{"compound": "CdInAlO4", "space_group": "No. 160", "method": "SevenNet-l3i5 (machine-learned potential)", "average volume per atom [A^3/atom]": 12.7}